{"compound": "Nb2Ir9Rh", "space_group": "P4/mmm, No. 123", "method": "hybrid DFT (HSE06)", "bulk modulus [GPa]": 357}
{"compound": "Ag2Se3STa2O14", "space_group": "Pm, No. 6", "method": "MACE-MPA-0+D3(BJ) (machine-learned potential)", "bulk modulus [GPa]": 36}
{"compound": "BaSrAg2Sb2Se6", "space_group": "Pm", "method": "PET-OMat-S+D3(BJ) (machine-learned potential)", "bulk modulus [GPa]": 40}
{"compound": "AlGa2Se3", "space_group": "P-1", "method": "rVV10", "remark": "doubtful: it relaxed to a cell whose proportions differ from the given one's by over 8%", "bulk modulus [GPa]": 31}
{"compound": "Pd6SnTe2", "space_group": "P-62m, No. 189", "method": "SevenNet-l3i5 (machine-learned potential)", "bulk modulus [GPa]": 131}
{"compound": "Mn5Fe3Co4Sn2Si2", "space_group": "I-42m", "method": "PET-OMat-S (machine-learned potential)", "bulk modulus [GPa]": 137}
{"compound": "Ag3Pd2Sn", "space_group": "C2, No. 5", "method": "PET-MAD-S 1.6 (machine-learned potential)", "bulk modulus [GPa]": 108}
{"compound": "Pt5PdCo4Ni2", "space_group": "Imm2", "method": "PET-OMat-S (machine-learned potential)", "bulk modulus [GPa]": 171}
{"compound": "SrFe2O6", "space_group": "P-31m, No. 162", "method": "DFT (PBEsol)", "remark": "not the ground state", "bulk modulus [GPa]": 113}
{"compound": "In3Al2GaSb6", "space_group": "P31m, No. 157", "method": "DFT (PBEsol)", "bulk modulus [GPa]": 47}
{"compound": "Ta2V3Mo", "space_group": "R-3m, No. 166", "method": "DFT (PBEsol)", "bulk modulus [GPa]": 225}
{"compound": "HfNbMnCo", "space_group": "F-43m, No. 216", "method": "DFT (PBEsol)", "bulk modulus [GPa]": 200}
{"compound": "V6CrOsRu4", "space_group": "Immm, No. 71", "method": "DFT (r2SCAN)", "bulk modulus [GPa]": 274}
{"compound": "Cs2PtF4BrCl", "space_group": "I4mm, No. 107", "method": "PET-MAD-S 1.6+D3(BJ) (machine-learned potential)", "bulk modulus [GPa]": 20}
{"compound": "Na2ZnSnS4", "space_group": "I-42m, No. 121", "method": "PET-MAD-S 1.6 (machine-learned potential)", "bulk modulus [GPa]": 41}
{"compound": "Li10CuAgO8", "space_group": "C2/m, No. 12", "method": "SevenNet-l3i5+D3(BJ) (machine-learned potential)", "bulk modulus [GPa]": 80}
{"compound": "Sc2SbTe", "space_group": "P63/mmc, No. 194", "method": "DFT (PBEsol)", "bulk modulus [GPa]": 72}
{"compound": "Mo3As", "space_group": "Pm-3n", "method": "DFT (r2SCAN)", "bulk modulus [GPa]": 250}
{"compound": "NaAuC2", "space_group": "P4/mmm, No. 123", "method": "DFT (PBEsol)", "bulk modulus [GPa]": 52}
{"compound": "Zr2Ir2SiGe", "space_group": "Pmn21, No. 31", "method": "DFT (r2SCAN)", "bulk modulus [GPa]": 207}
{"compound": "IrRh4", "space_group": "R-3m, No. 166", "method": "DFT (PBEsol)", "bulk modulus [GPa]": 315}
{"compound": "SrCa2O3", "space_group": "P-3m1", "method": "DFT (PBEsol)", "bulk modulus [GPa]": 107}
{"compound": "SrPdIn4", "space_group": "Cmcm, No. 63", "method": "PET-OMat-S (machine-learned potential)", "bulk modulus [GPa]": 49}
{"compound": "In2Ga3AsSb4", "space_group": "R3m", "method": "DFT (PBEsol)", "bulk modulus [GPa]": 50}
{"compound": "W2AlInO8", "space_group": "Pmmm, No. 47", "method": "PET-OMAD-S (machine-learned potential)", "bulk modulus [GPa]": 210}
{"compound": "LaSeO3F", "space_group": "P21/m, No. 11", "method": "DFT (PBEsol)", "bulk modulus [GPa]": 38}
{"compound": "Y2Sc3GaN6", "space_group": "C2/m, No. 12", "method": "DFT (PBEsol)", "bulk modulus [GPa]": 190}
{"compound": "AgSnSb", "space_group": "Pbca, No. 61", "method": "PET-MAD-S 1.6 (machine-learned potential)", "bulk modulus [GPa]": 64}
{"compound": "BaY2Ag3", "space_group": "P4/mmm, No. 123", "method": "DFT (PBEsol)", "bulk modulus [GPa]": 53}
{"compound": "Li3Ta2NbCo3Al3", "space_group": "Imm2, No. 44", "method": "PET-OMat-S+D3(BJ) (machine-learned potential)", "bulk modulus [GPa]": 159}
{"compound": "Sc3HfC2S2", "space_group": "P3m1", "method": "DFT (PBEsol)", "bulk modulus [GPa]": 147}
{"compound": "MgSc3In2", "space_group": "P4/mmm, No. 123", "method": "DFT (PBEsol)", "bulk modulus [GPa]": 66}